When NiCdInZn (space group No. 99) is calculated with MACE-MPA-0 (machine-learned potential), the volume is 17 Å³/atom. When Zr3O (space group No. 167) (+0.5% uniaxial strain along [0001]) is calculated with GGA-PBE, the energy relative to the unstrained cell is 0.218 meV/atom and the uniaxial stress, positive in tension is 0.812 GPa. We ran PET-OMat-S (machine-learned potential) on PbCdSeTe (space group R3m) (at 2 GPa) (remark: without LO-TO splitting) and found that its highest zone-center phonon is 139 cm-1. When Li5BiO (space group No. 216) (at 2 GPa) is calculated with PBE+D3(BJ), the computed band gap is 0.4 eV. We ran PET-MAD-S 1.6+D3(BJ) (machine-learned potential) on BaCaTi2O6 (space group No. 123) (+0.5% biaxial strain in the (001) plane) and found that its volume is 12 Å³/atom. When Ge2InScTe5 (space group No. 156) is calculated with MS2, the density of states within about 0.2 eV of the Fermi level is 0.396 states/eV per atom. We ran GGA-PBEsol on Sr2HfSnO6 (space group No. 123) (at 6 GPa) and found that its lattice constant a is 5.694 Å, its lattice constant c is 4.050 Å, its density is 7.187 g/cm³ and its mean distance to the nearest neighbour is 2.180 Å. When Ge7Si (space group No. 156) (+3% biaxial strain in the (0001) plane) is calculated with GGA-PBEsol, the lattice constant a is 4.109 Å, the lattice constant c is 12.93 Å, the density is 4.710 g/cm³, the mean distance to the nearest neighbour is 2.460 Å, the shortest distance from Si to its first shell of neighbours is 2.405 Å and the longest distance from Si to its first shell of neighbours is 2.482 Å. We ran r²SCAN on Li2AgBi (space group F-43m) (+1.5% uniaxial strain along [001]) and found that its computed band gap is 0.0 eV. When Ag3Cu3In2 (space group No. 25) is calculated with GGA-PBE, the density of states within about 0.2 eV of the Fermi level is 0.337 states/eV per atom. When Rb2CaH2Cl2 (space group No. 123) is calculated with PBE+D3(BJ), the volume is 28 Å³/atom. When MnFeNi6 (space group No. 123) (+3% uniaxial strain along [001]) is calculated with GGA-PBEsol, the magnetic moment is 1.2 μB/atom.